DFT results

Q: What does r²SCAN-D4//ωB97X-D3(BJ) give for gaseous SiHBrI (name: bromoiodosilyl radical)?
A: The first adiabatic ionization energy is 7.61 eV.

Task: estimate the B2GP-PLYP-D3(BJ)//ωB97X-D3(BJ) result for gaseous NF2Cl (name: chlorodifluoroamine) (remark: not checked against measurements).
Answer: first adiabatic ionization energy 11.19 eV, adiabatic EA (anion relaxes to weakly associated fragments) 2.36 eV and VDE of the anion (dissociated into weakly bound fragments) 3.64 eV

Q: What does PBE0-D3(BJ)//ωB97X-D3(BJ) give for gaseous RuMeF3 (name: trifluoro(methyl)ruthenium) (remark: not checked against measurements; a ground state's spin is unsure; lacks the spin-orbit correction)?
A: The adiabatic ionisation potential (AIP) for forming the rearranged cation is 9.93 eV.

Q: What does B2GP-PLYP-D3(BJ)//ωB97X-D3(BJ) give for gaseous PdOBr (name: bromooxopalladium) (remark: not checked against measurements; a ground state's spin is unsure)?
A: The first adiabatic ionization energy is 10.13 eV.

Task: estimate the PBE0-D3(BJ)//ωB97X-D3(BJ) result for gaseous MoO2Cl(OiPr) (name: chloro(isopropoxo)dioxomolybdenum) (remark: not checked against measurements; the ion is at best metastable).
Answer: first adiabatic ionization energy 10.10 eV

Q: What does ωB97M-V//ωB97X-D3(BJ) give for gaseous CHClBr2 (name: dibromochloromethane) (remark: not checked against measurements)?
A: The adiabatic ionisation potential (AIP) for forming the rearranged cation is 10.15 eV and the adiabatic EA (anion relaxes to weakly associated fragments) is 1.25 eV.

Q: What does ωB97M-V//ωB97X-D3(BJ) give for gaseous IrI4 (name: iridium tetraiodide) (remark: not checked against measurements)?
A: The first adiabatic ionization energy is 8.32 eV.

Q: What does ωB97M-V//ωB97X-D3(BJ) give for gaseous CrO2H (name: hydridodioxochromium) (remark: not checked against measurements)?
A: The adiabatic ionisation potential (AIP) for forming the rearranged cation is 7.05 eV.

Q: What does ωB97M-V//ωB97X-D3(BJ) give for gaseous CH3C(CH2)(CH3)OH (remark: not checked against measurements)?
A: The adiabatic ionisation potential (AIP) for forming the rearranged cation is 5.74 eV.

Q: What does ωB97M-V//ωB97X-D3(BJ) give for gaseous SiH2N (remark: not checked against measurements)?
A: The adiabatic ionisation potential (AIP) for forming the rearranged cation is 7.07 eV.

Task: estimate the CCSD(T)//ωB97X-D3(BJ) result for gaseous AlHEt (name: ethylhydridoaluminium).
Answer: first adiabatic ionization energy 6.52 eV

Task: estimate the B2GP-PLYP-D3(BJ)//ωB97X-D3(BJ) result for gaseous FeO2 (name: iron dioxide) (remark: not checked against measurements; a ground state's spin is unsure; lacks the spin-orbit correction).
Answer: adiabatic ionisation potential (AIP) for forming the rearranged cation 9.73 eV